Crystal  System  Theory  Shortest adsorbate–surface H–Ti distance (H of the adsorbate, Ti of the surface) [Å]  Hf height of the precursor above the pristine layer's top heavy atom [Å]  net Bader charge of the adsorbed molecule [e]
bare TiN(100) surface  tetrakis(dimethylamido)hafnium adsorbed on a full inhibitor layer of acetylacetone (enol) (bound by Hacac → C5H7O2* + ½ H2; 3.4 per nm²), less one molecule per cell,, 1.78 nm² cell  r2SCAN+rVV10  2.71  2.1  0.02